[r²SCAN+SOC] tetragonal BPrPt3 in #99, hole carriers (remark: The undoped crystal's own electrons and holes change the coefficient by 10 μV/K or more up to 10²¹ per cm³ at 300 K, up to 10²¹ at 600 K and up to 10²¹ at 900 K, and the second set's often at heavier doping and lower temperature too. Those values, of which some even have their sign reversed, hang on the overlap, and on giving electrons and holes the same relaxation time. r2SCAN can close a real gap. In the DFT code and without spin-orbit coupling, HSE06 gives these bands no gap): highest power factor normalised by the relaxation time at 600 K = 0.0066 ×10¹⁰ W/(m K² s), highest power factor normalised by the relaxation time at 900 K = 0.12 ×10¹⁰ W/(m K² s)
[HSE06+SOC] monoclinic AlCaN3Si in #4, electron transport: highest power factor normalised by the relaxation time at 300 K = 5.3 ×10¹⁰ W/(m K² s), highest power factor normalised by the relaxation time at 600 K = 14 ×10¹⁰ W/(m K² s), highest power factor normalised by the relaxation time at 900 K = 32 ×10¹⁰ W/(m K² s)
[r²SCAN+SOC] Ag2Al2Te3S in C2, holes: highest power factor normalised by the relaxation time at 300 K = 14 ×10¹⁰ W/(m K² s), highest power factor normalised by the relaxation time at 600 K = 25 ×10¹⁰ W/(m K² s), highest power factor normalised by the relaxation time at 900 K = 31 ×10¹⁰ W/(m K² s)
[r²SCAN+SOC] tetragonal In2Se2Te in #109, electron transport: maximum S²σ/τ at 300 K for abs(S) ≥ 100 μV/K = 1.8 ×10¹⁰ W/(m K² s), maximum S²σ/τ at 600 K for abs(S) ≥ 100 μV/K = 5.2 ×10¹⁰ W/(m K² s)
[r²SCAN+SOC] triclinic N2OZr2 in #1, hole carriers: highest power factor normalised by the relaxation time at 300 K = 7.8 ×10¹⁰ W/(m K² s), highest power factor normalised by the relaxation time at 600 K = 13 ×10¹⁰ W/(m K² s), highest power factor normalised by the relaxation time at 900 K = 15 ×10¹⁰ W/(m K² s)
[r²SCAN+SOC] triclinic C14H26CdN2O12 in #2, electron transport (remark: The electrons are so heavy that they may hop rather than move in bands, which the calculation assumes): highest power factor normalised by the relaxation time at 300 K = 6.0 ×10¹⁰ W/(m K² s), highest power factor normalised by the relaxation time at 600 K = 6.2 ×10¹⁰ W/(m K² s), highest power factor normalised by the relaxation time at 900 K = 5.2 ×10¹⁰ W/(m K² s)
[r²SCAN+SOC] triclinic AlAs2KO7 in #2, electron transport: highest power factor normalised by the relaxation time at 300 K = 2.9 ×10¹⁰ W/(m K² s), highest power factor normalised by the relaxation time at 600 K = 8.0 ×10¹⁰ W/(m K² s), highest power factor normalised by the relaxation time at 900 K = 14 ×10¹⁰ W/(m K² s)
[HSE06+SOC] monoclinic Cd2HgSe3 in #9, hole carriers: highest power factor normalised by the relaxation time at 300 K = 6.3 ×10¹⁰ W/(m K² s), highest power factor normalised by the relaxation time at 600 K = 22 ×10¹⁰ W/(m K² s), highest power factor normalised by the relaxation time at 900 K = 42 ×10¹⁰ W/(m K² s)
[HSE06+SOC] trigonal AgAsO6Te in #163, electron transport: highest power factor normalised by the relaxation time at 300 K = 2.6 ×10¹⁰ W/(m K² s), highest power factor normalised by the relaxation time at 600 K = 7.2 ×10¹⁰ W/(m K² s), highest power factor normalised by the relaxation time at 900 K = 13 ×10¹⁰ W/(m K² s)
[HSE06+SOC] anti-K2NiF4-type Ba4OSb2, electron transport: maximum S²σ/τ at 900 K for abs(S) ≥ 100 μV/K = 11 ×10¹⁰ W/(m K² s)
[HSE06+SOC] NiAs-type MgSe in #194, electron transport: maximum S²σ/τ at 300 K for abs(S) ≥ 100 μV/K = 6.6 ×10¹⁰ W/(m K² s), maximum S²σ/τ at 600 K for abs(S) ≥ 100 μV/K = 45 ×10¹⁰ W/(m K² s)
[HSE06+SOC] orthorhombic CuK2P in #63, electron transport: highest power factor normalised by the relaxation time at 300 K = 4.6 ×10¹⁰ W/(m K² s), highest power factor normalised by the relaxation time at 600 K = 16 ×10¹⁰ W/(m K² s), highest power factor normalised by the relaxation time at 900 K = 32 ×10¹⁰ W/(m K² s)
[r²SCAN+SOC] I-Cu2S4W in #121, electron transport: highest power factor normalised by the relaxation time at 300 K = 7.7 ×10¹⁰ W/(m K² s), highest power factor normalised by the relaxation time at 600 K = 20 ×10¹⁰ W/(m K² s), highest power factor normalised by the relaxation time at 900 K = 25 ×10¹⁰ W/(m K² s)
[HSE06+SOC] cubic Cd3O4Zn in #215, electron transport: highest power factor normalised by the relaxation time at 300 K = 1.6 ×10¹⁰ W/(m K² s), highest power factor normalised by the relaxation time at 600 K = 4.6 ×10¹⁰ W/(m K² s), highest power factor normalised by the relaxation time at 900 K = 8.3 ×10¹⁰ W/(m K² s)
[HSE06+SOC] MgBe2S3 in Cc, holes: maximum S²σ/τ at 300 K for abs(S) ≥ 100 μV/K = 15 ×10¹⁰ W/(m K² s)
[r²SCAN+SOC] HgZnSe2 in Pmn21, holes (remark: The undoped crystal's own electrons and holes change the coefficient by 10 μV/K or more up to 10¹⁸ per cm³ at 600 K and up to 10¹⁹ at 900 K, and the second set's often at heavier doping and lower temperature too. Those values, of which some even have their sign reversed, hang on the gap, and on giving electrons and holes the same relaxation time. r2SCAN usually makes a gap too narrow. HSE06 gives these bands a gap of 0.81 eV): highest power factor normalised by the relaxation time at 300 K = 4.1 ×10¹⁰ W/(m K² s), highest power factor normalised by the relaxation time at 600 K = 11 ×10¹⁰ W/(m K² s), highest power factor normalised by the relaxation time at 900 K = 22 ×10¹⁰ W/(m K² s)
[HSE06+SOC] monoclinic CsCu2Sc3Te6 in #12, electron transport: highest power factor normalised by the relaxation time at 300 K = 12 ×10¹⁰ W/(m K² s), highest power factor normalised by the relaxation time at 600 K = 31 ×10¹⁰ W/(m K² s), highest power factor normalised by the relaxation time at 900 K = 45 ×10¹⁰ W/(m K² s)
[r²SCAN+SOC] tetragonal P2SiSr in #122, electron transport: highest power factor normalised by the relaxation time at 300 K = 28 ×10¹⁰ W/(m K² s), highest power factor normalised by the relaxation time at 600 K = 53 ×10¹⁰ W/(m K² s), highest power factor normalised by the relaxation time at 900 K = 62 ×10¹⁰ W/(m K² s)
[r²SCAN+SOC] tetragonal AgGaTe2 in #115, hole carriers (remark: The undoped crystal's own electrons and holes change the coefficient by 10 μV/K or more up to 10¹⁹ per cm³ at 300 K, up to 10¹⁹ at 600 K and up to 10²⁰ at 900 K, and the second set's often at heavier doping and lower temperature too. Those values, of which some even have their sign reversed, hang on the gap, and on giving electrons and holes the same relaxation time. r2SCAN usually makes a gap too narrow. HSE06 gives these bands a gap of 0.31 eV): maximum S²σ/τ at 300 K for abs(S) ≥ 100 μV/K = 5.4 ×10¹⁰ W/(m K² s), maximum S²σ/τ at 600 K for abs(S) ≥ 100 μV/K = 22 ×10¹⁰ W/(m K² s)
[HSE06+SOC] bertrandite (Be4H2O9Si2), hole carriers: highest power factor normalised by the relaxation time at 300 K = 14 ×10¹⁰ W/(m K² s), highest power factor normalised by the relaxation time at 600 K = 18 ×10¹⁰ W/(m K² s), highest power factor normalised by the relaxation time at 900 K = 20 ×10¹⁰ W/(m K² s)
[HSE06+SOC] orthorhombic Cl3Na in #62, electron transport: highest power factor normalised by the relaxation time at 300 K = 16 ×10¹⁰ W/(m K² s), highest power factor normalised by the relaxation time at 600 K = 18 ×10¹⁰ W/(m K² s), highest power factor normalised by the relaxation time at 900 K = 17 ×10¹⁰ W/(m K² s)
[HSE06+SOC] Na2MgSi5O12 in P2/c, electrons: highest power factor normalised by the relaxation time at 300 K = 2.8 ×10¹⁰ W/(m K² s), highest power factor normalised by the relaxation time at 600 K = 7.5 ×10¹⁰ W/(m K² s), highest power factor normalised by the relaxation time at 900 K = 14 ×10¹⁰ W/(m K² s)
[r²SCAN+SOC] K6MgO4 in P63mc, holes: highest power factor normalised by the relaxation time at 300 K = 5.6 ×10¹⁰ W/(m K² s), highest power factor normalised by the relaxation time at 600 K = 7.3 ×10¹⁰ W/(m K² s), highest power factor normalised by the relaxation time at 900 K = 7.7 ×10¹⁰ W/(m K² s)
[HSE06+SOC] tetragonal CdO5Zn4 in #119, electron transport: highest power factor normalised by the relaxation time at 300 K = 2.0 ×10¹⁰ W/(m K² s), highest power factor normalised by the relaxation time at 600 K = 5.3 ×10¹⁰ W/(m K² s), highest power factor normalised by the relaxation time at 900 K = 9.4 ×10¹⁰ W/(m K² s)
[HSE06+SOC] monoclinic Br2Pd in #15, electron transport: highest power factor normalised by the relaxation time at 300 K = 10 ×10¹⁰ W/(m K² s), highest power factor normalised by the relaxation time at 600 K = 34 ×10¹⁰ W/(m K² s), highest power factor normalised by the relaxation time at 900 K = 54 ×10¹⁰ W/(m K² s)
[r²SCAN+SOC] pyroxene-type BiGaO3, hole carriers: highest power factor normalised by the relaxation time at 300 K = 13 ×10¹⁰ W/(m K² s), highest power factor normalised by the relaxation time at 600 K = 29 ×10¹⁰ W/(m K² s), highest power factor normalised by the relaxation time at 900 K = 38 ×10¹⁰ W/(m K² s)
[r²SCAN+SOC] Ba2PCl in R-3m, holes (remark: The undoped crystal's own electrons and holes change the coefficient by 10 μV/K or more up to 10¹⁸ per cm³ at 900 K, and the second set's often at heavier doping and lower temperature too. Those values hang on the gap, and on giving electrons and holes the same relaxation time. r2SCAN usually makes a gap too narrow. HSE06 gives these bands a gap of 1.81 eV): highest power factor normalised by the relaxation time at 300 K = 16 ×10¹⁰ W/(m K² s), highest power factor normalised by the relaxation time at 600 K = 20 ×10¹⁰ W/(m K² s), highest power factor normalised by the relaxation time at 900 K = 21 ×10¹⁰ W/(m K² s)
[HSE06+SOC] rhombohedral Bi3SbTe6 in #166, electron transport: maximum S²σ/τ at 600 K for abs(S) ≥ 100 μV/K = 11 ×10¹⁰ W/(m K² s), maximum S²σ/τ at 900 K for abs(S) ≥ 100 μV/K = 14 ×10¹⁰ W/(m K² s)
[r²SCAN+SOC] cubic N2Pt in #205, hole carriers: highest power factor normalised by the relaxation time at 300 K = 26 ×10¹⁰ W/(m K² s), highest power factor normalised by the relaxation time at 600 K = 83 ×10¹⁰ W/(m K² s), highest power factor normalised by the relaxation time at 900 K = 150 ×10¹⁰ W/(m K² s)
[HSE06+SOC] orthorhombic O6Ta2Zn in #60, hole carriers: highest power factor normalised by the relaxation time at 300 K = 16 ×10¹⁰ W/(m K² s), highest power factor normalised by the relaxation time at 600 K = 22 ×10¹⁰ W/(m K² s), highest power factor normalised by the relaxation time at 900 K = 24 ×10¹⁰ W/(m K² s)
[r²SCAN+SOC] cubic F6O6Sb4Zn3 in #217, electron transport: highest power factor normalised by the relaxation time at 300 K = 6.2 ×10¹⁰ W/(m K² s), highest power factor normalised by the relaxation time at 600 K = 17 ×10¹⁰ W/(m K² s), highest power factor normalised by the relaxation time at 900 K = 30 ×10¹⁰ W/(m K² s)
[HSE06+SOC] CaHPO4·2H2O in Cc, electrons: highest power factor normalised by the relaxation time at 300 K = 2.9 ×10¹⁰ W/(m K² s), highest power factor normalised by the relaxation time at 600 K = 8.3 ×10¹⁰ W/(m K² s), highest power factor normalised by the relaxation time at 900 K = 15 ×10¹⁰ W/(m K² s)